Computed values

Fe_Pd in free-standing monolayer penta-PdSe₂ | dielectric-dependent range-separated hybrid r2SCAN | most stable charge state for E_F at midgap 0.00 e | q_max (stable charge states) 1 e | lower limit of the stable charge-state range -1 e
homogeneous gas-phase protolytic reaction between NbF₅ and CH₃SH producing Nb(CH₃S)F₄ and HF | transition-state theory with Eckart tunneling on ωB97M-V//ωB97X-D3(BJ) (remark: this method missed its lab check on rates) | log₁₀ of the rate coefficient in cm³ molecule⁻¹ s⁻¹ at 100 °C in the high-pressure limit -19.7 | log₁₀ of the rate coefficient in cm³ molecule⁻¹ s⁻¹ at 200 °C in the high-pressure limit -18.5 | log₁₀ of the rate coefficient in cm³ molecule⁻¹ s⁻¹ at 300 °C in the high-pressure limit -17.6 | log₁₀ of the rate coefficient in cm³ molecule⁻¹ s⁻¹ at 400 °C in the high-pressure limit -17.0
elementary step CHCHCHCHCH* → CHCHCH* + C₂H₂* on CoSi₂(110) with mixed Co/Si termination | harmonic transition-state theory on rev-vdW-DF2 (remark: this method missed its lab check on barriers) | log10(k_1/s⁻¹), forward step, T = 200 °C 3.8 | log10(k_1/s⁻¹), forward step, T = 300 °C 5.4 | log10(k_1/s⁻¹), forward step, T = 400 °C 6.5 | log10(k_rev/s⁻¹) at 300 °C, per site at unit coverages -2.6
N₂ as a molecular interstitial in an amorphous oxide with cation composition Ga:Zn = 1:5, averaged over sites neighbouring voids | HSE06 (relaxed in HSE06) (remark: a learned potential made the glass; not checked against measurements; a lower hop is often missed; one hop doesn't show how mobile it is) | lowest single-hop migration barrier of N₂ in charge state 0 1.52 eV
TiN (space group Fm-3m), In on N's site, rich limits set by the pure elements or spontaneous vacancies, ignoring other compounds | RPBE on r2SCAN geometries (remark: not checked against measurements) | In impurity formation energy in the Ti-rich limit, referenced to bulk In 8.39 eV | In impurity formation energy in the N-rich limit, referenced to bulk In 10.15 eV
F occupying the oxygen site in a-InGaZnO₄ cooled from the melt at 3 K/ps, replacing O that had bonds to Zn (2.02 and 2.10 Å) and In (2.07 and 2.12 Å), n-type limit (E_F at CBM), ½F₂ and ½O₂ reservoirs | HSE06 (remark: a learned potential made the glass; not checked against measurements; one site in one model; includes a lasting rearrangement of the glass) | defect formation energy E^f[X^q] for q = +1 -1.12 eV
gas-phase protolysis MoCp2Cl2 + N2H4 → Mo(NH2NH)Cp2Cl + HCl | transition-state theory with Eckart tunneling on ωB97M-V//ωB97X-D3(BJ) (remark: this method missed its lab check on rates) | log10 of the per-collision reaction probability at 100 °C in the high-pressure limit -19.5 | log10 of the per-collision reaction probability at 200 °C in the high-pressure limit -16.6 | log10 of the per-collision reaction probability at 300 °C in the high-pressure limit -14.7 | log10 of the per-collision reaction probability at 400 °C in the high-pressure limit -13.4
free-standing (112) slab of tetragonal (P42/nmc) Hf₀.₅Zr₀.₅O₂ with 8 cation layers, indexed using lattice parameters 3.6, 3.6 and 5.2 Å, Hf planes alternating with Zr planes, 3 additional peroxidic O per 37 Å² on each of the two surfaces | r2SCAN on r2SCAN+rVV10 geometries (remark: not checked against measurements) | magnitude of the vacuum-level offset between the two faces 0.17 eV
beta-Si₃N₄ (space group P6₃/m), (Mg_Si–P_Si) defect complex, charge +1, spin 1, about C1 symmetry, nucleus: Mg with 4 N at 1.91 to 1.98 Å, part of the defect, 1.98 Å from the atom with the most spin | r2SCAN on HSE06 geometries (remark: the isotropic part lacks core polarization) | ²⁵Mg isotropic hyperfine coupling constant 2.78 MHz | anisotropic ²⁵Mg hyperfine coupling constant b (A∥ = a + 2b) 0.07 MHz
a-In–Ga–Zn–O with cation ratio In:Ga:Zn = 2:1:1, O atom (neighbours Ga at 1.88 Å (which has 4 O), Ga at 2.01 Å (4 O), Zn at 2.07 Å (4 O), In at 2.24 Å (5 O); 2.52 Å from the defect) at an O vacancy (charge +2; the missing O was bonded to 2 Ga and 1 Zn; nearest metals Ga at 1.8 Å, Zn at 1.9 Å, Ga at 2.7 Å, Ga at 2.7 Å and Ga at 3.4 Å) | r2SCAN with half a core hole (remark: such values missed their lab check; a learned potential made the glass) | defect-induced shift of the same atom's O K-edge onset 0.49 eV | O K-edge XAS spectral centroid relative to that of the same atom in the absence of the defect -0.37 eV
MoOCl₄* → MoOCl₃* + Cl* step on Si-terminated Mo₃Si(110) at a CH₃ precoverage of 5.9 nm⁻², 1.35 nm² surface supercell | optB88-vdW//rev-vdW-DF2 (remark: the same calculation in rev-vdW-DF2 missed its lab check on clean surfaces' barriers; the layer rearranges into a higher form than its reference, and a lower one may exist; no saddle, and the path may rise further) | highest energy on the proposed pathway, relative to the vapour-phase reactant -2.26 eV
bare (110) face of Mo, one impact of a neutral 25 eV Xe atom, normal incidence, impact parameter 0.87 Å to a topmost Mo and 0.84 Å to a second Mo 2.1 Å below the top, T = 0 K, at maximum force on the projectile | r2SCAN+rVV10 on r2SCAN geometries (remark: not checked against measurements; one trajectory, not a mean) | PE vs. resting slab + distant projectile 10.00 eV
glassy SiO_x at x = 1.75 (Si₄₀O₇₀ structural model), reaction Si-O + H2 → Si-H + H-O of one molecule with one Si-O bond, at one 1.65 Å bond picked for a low transition state, with the attacked Si bonded to 2 O and 2 Si, and the leaving O to 2 Si at an angle of 146° to the bond, before the molecule comes | r2SCAN+rVV10 (remark: the glass is a bond-switching model) | attacked-Si Bader charge 1.88 e | Bader charge on the leaving O atom -1.63 e
adsorbate-free InAs(001)-β2(2×4), neutral Sb atom on As's site, surface cell area 2.96 nm² | r2SCAN+rVV10 | mean Sb–host bond length ⟨d⟩ at a site in the outermost atomic layer 2.78 Å | mean length of the Sb atom's bonds to the host (in the third atomic layer (a fourfold site)) 2.85 Å | mean length of the Sb atom's bonds to the host (in the third atomic layer (a threefold site next to one anion)) 2.79 Å | ⟨d(Sb–host)⟩, layer 5 2.81 Å | mean length of the Sb atom's bonds to the host (in the seventh atomic layer) 2.79 Å
reaction Cu(hfac)(cod)(g) + 1/2 [AlI3]2(g) + 10 H2(g) → CuAl(s) + cod(g) + CH3CCH(g) + C2H4(g) + 2 H2O(g) + 6 HF(g) + 3 HI(g), cod: 1,5-cyclooctadiene, hfac: hexafluoroacetylacetonate | RPBE//rev-vdW-DF2 (remark: this method missed its lab check, putting depositions too far uphill) | electronic energy of reaction -1.63 eV | reaction free energy ΔG(T = 200 °C, p_i = 1 bar for each gas) -3.61 eV | reaction free energy ΔG(T = 300 °C, p_i = 1 bar for each gas) -4.23 eV | reaction free energy ΔG(T = 400 °C, p_i = 1 bar for each gas) -4.81 eV
NiSi₂, non-close-packed step running along [11-2] on the (111) surface, CaF2-type, no reconstruction, vicinal (597) with 13.3 Å wide terraces ending in a complete Si-Ni-Si trilayer, step one trilayer high, 2nd-lowest-energy edge (PBEsol, mid-range μ), minimum edge CN = 5 on Si, +1 Si per period vs. bulk plus terraces | LDA on rescaled PBEsol geometries (remark: such dipoles came out smaller than the few measured ones) | dipole moment per step-edge period μ_step (positive for a work function decrease) -0.283 D
aqueous cleavage of the Si-Si bond of Si(OH)₂-Si on an edge of a ten-atom silicon cage capped with H, as on a (100) face (a cluster model of silicon), by water (helped by H₃PO₄), extra explicit waters: 3, etchant: 1 M, mechanism: associative, path: alternative to the lowest found | ωB97M-V/C-PCM//B3LYP-D4 (remark: this method missed its lab check) | ΔG‡ at 25 °C (maximum rise in G from the reactants or any prior minimum) 116.7 kJ mol⁻¹
amorphous Al₂O₃ with a surface OH density of 7.2 nm⁻², N atom (bonded to 2 H and C, and to Al of the surface) of intact adsorbed EtNH2, surface coverage 0.90 nm⁻² | r2SCAN ΔSCF on r2SCAN+rVV10 geometries (remark: not checked against measurements; one small patch, and a learned potential made the glass; the surface is metastable, as it has a lower form) | core-level N 1s binding-energy shift (relative to N bonded to 2 H and C in gaseous EtNH2) 1.13 eV | initial-state part of the N 1s shift (relative to N bonded to 2 H and C in gaseous EtNH2) 2.29 eV | final-state (screening) part of the N 1s shift (relative to N bonded to 2 H and C in gaseous EtNH2) -1.16 eV
initially bare diamond(100), with symmetric dimers (2×1), after adsorbing 7.9 HF per nm², 1.01 nm² cell | HSE06//r2SCAN+rVV10 (remark: r2SCAN+rVV10 missed its lab check on level shifts; r2SCAN+rVV10's magnetism here may be an artefact) | vacuum-referenced VBM of the slab's upper half -7.29 eV
a-In–Ga–Zn–O with cation ratio In:Ga:Zn = 1:4:1, O atom (neighbours Ga at 1.95 Å (which has 5 O), Ga at 2.10 Å (5 O), In at 2.14 Å (5 O), In at 2.17 Å (6 O); 2.45 Å from the defect) at an O vacancy (charge 0; the missing O was bonded to 1 In, 2 Ga and 1 Zn; nearest metals Ga at 1.5 Å, Zn at 1.7 Å, Ga at 2.3 Å, In at 2.3 Å and Ga at 3.5 Å), spectral broadening 1 eV, measured ZnO peak used as the energy calibration standard | LAK with a full core hole on r2SCAN geometries (remark: such values missed their lab check; a learned potential made the glass) | X-ray absorption onset E_onset at the O K edge (0.25 Mb criterion) 532.06 eV | O K-edge XAS intensity-weighted average energy (IWAE, 528–548 eV) 538.99 eV | oxygen K-edge absorption peak energy (1st of 4 peaks) 533.5 eV | energy of the 2nd of 4 maxima in the oxygen K-edge X-ray absorption spectrum 538.1 eV | energy of the 3rd of 4 peaks in the O K-edge XAS spectrum 541.7 eV | O K-edge XAS peak position (4th of 4 peaks) 546.0 eV
GaN, (Ca_Ga–Si_Ga) defect complex, charge +1, spin 1/2, about C1 symmetry, nucleus: N with 4 Ga at 1.93 to 1.96 Å, 2.89 Å from the atom with the most spin | HSE06 | nitrogen-14 hyperfine interaction tensor eigenvalue closest to zero 0.65 MHz | ¹⁴N A-tensor eigenvalue of intermediate magnitude 0.66 MHz | A(¹⁴N) principal value (largest in magnitude) 11.0 MHz | core spin-polarisation contribution to the ¹⁴N Fermi contact term -3.40 MHz
bare m-HfO₂(001) surface, surface O atom (bonded to 2 Hf, and to Si of the adsorbate; level with the adsorbate-free surface's top heavy atom) beside intact adsorbed SiF4, surface coverage 0.95 nm⁻² | PBEsol ΔSCF on r2SCAN+rVV10 geometries (remark: its lab check passed, but had no case like this; the surface is metastable, as it has a lower form; at best metastable, as a reacted form is lower; a bond of the surface opens) | O 1s binding energy (referenced to the vacuum level of the adsorbate-free surface, calibrated to one measured line) 537.46 eV | ΔE_B(O 1s) relative to the substrate line 1.28 eV
monoclinic ZrO2 (space group P21/c), Pd on Zr's site, charge +1, spin 1/2, about C1 symmetry, nucleus: O with 3 Zr at 2.03 to 2.18 Å, 2.99 Å from the atom with the most spin | HSE06 (remark: a lower, rearranged state exists) | p-projected spin magnetization within the atom's PAW sphere 0.020 electrons
polar orthorhombic ZrO₂ (space group Pca2_1) with 6.25% of the cations replaced by Ca and 6.25% by Mo, no applied stress, one quasirandom Zr₂₈Ca₂Mo₂O₆₄ supercell, single-domain homogeneous reversal by way of the T phase (P4_2/nmc) | PBEsol (remark: the same calculation in r2SCAN+rVV10 missed its lab check; probably an upper bound; real films switch at far lower fields) | ideal coercive field from the steepest point of the switching energy profile, forward 8.1 MV/cm | intrinsic coercive field from the maximum slope of the switching path, backward 9.1 MV/cm
interstitial H at the Σ3 (111)[1-10] symmetric tilt grain boundary in diamond-cubic Si, defect charge 0, 1 atom per 1.16 nm² of GB plane | DD-PBE0 (remark: not checked against measurements) | segregation energy at the most stable site, relative to an interstitial site in bulk Si (negative = favorable segregation) -0.04 eV
reaction SiHBr3* → SiBr3* + H* on C54-TiSi2(131) | non-spin-polarized r2SCAN+rVV10//rev-vdW-DF2 (remark: the same calculation in rev-vdW-DF2 missed its lab check; these minima needn't be the lowest) | ΔE‡_fwd relative to the local minimum adjoining the TS on the reactant side 0.086 eV | E_a,rev from the local minimum directly following the TS 0.808 eV
polar Pca2₁ phase of HfO₂ with 3.12 cat.% Be and compensating vacancies on 1.56% of O sites, (001) film, 0% biaxial strain, one Hf₃₁BeO₆₃ SQS, lowest-barrier unconstrained switching path found, 32 f.u. | HSE06 on r2SCAN+rVV10 geometries (remark: not checked against measurements) | polarisation switching barrier 53.0 meV per formula unit
bixbyite In₂O₃ (space group Ia-3), Si_O defect, q = +4, Si relaxed into a vacancy–Si_i-like complex, phonon–electron scattering omitted, n_def = 1 × 10^20 cm^-3 | HSE06 (partly with r2SCAN force constants) + T-matrix and Boltzmann transport (remark: the same calculation in r2SCAN missed its lab check on dopants that give free carriers; the defect's scattering is probably a little low) | phonon thermal conductivity at 200 K 8.58 W/(m K) | phonon thermal conductivity at 400 K 5.36 W/(m K) | phonon thermal conductivity at 600 K 4.18 W/(m K)
Mn substituting for Cu at the Σ5 (210)[001] symmetric tilt grain boundary in fcc Cu, one Mn atom per 0.14 nm² of boundary, pulled along its normal at 0 K with the lateral lattice held, 30-site bicrystal 3.6 Å across at its narrowest with boundaries 12 Å apart, strain counted from the clean bicrystal's length | r2SCAN | Cu–Cu distance across the most strained bond at 0% strain 2.33 Å | distance from the center of the largest void to the nearest nucleus at 0% strain 2.0 Å
F on O's site in amorphous Ga-Zn oxide (Ga:Zn = 2:1), at an O site originally bonded to Ga at 1.82 Å, Ga at 1.95 Å, Zn at 1.98 Å | HISS (remark: a learned potential made the glass; not checked against measurements; one site in one model) | Fermi level, counted upwards from the conduction band minimum, at which the ion takes two electrons and parts into a neutral O vacancy and a distant ion (charge +1) -0.08 eV
sinoite (Si₂N₂O), (Al_Si–O_N) defect complex, lowest-energy configuration for each charge state | HSE06 (remark: the supercell may bias an open shell's anisotropy; a charge isn't stable at this strain; not checked against measurements) | formation energy at +2% (001) biaxial strain relative to the unstrained crystal, charge state +1, Fermi level at the valence band maximum -103 meV
GaAs, (O_As–Hᵢ) defect complex, charge +1, spin 1/2, about Cs symmetry, nucleus: O with 1 H at 0.99 Å and 2 Ga at 2.02 to 2.03 Å, part of the defect, 3.24 Å from the atom with the most spin | HSE06 (remark: this charge is never the stable one) | Fermi contact hyperfine coupling a_iso of ¹⁷O -91.9 MHz | ¹⁷O dipolar hyperfine coupling T (A∥ = a_iso + 2T) -9.48 MHz | ¹⁷O C_Q 7.02 MHz | η_Q 0.36 | Voronoi atomic spin population ρ 0.059 electrons | local s-channel spin population (PAW-sphere projection) 0.010 electrons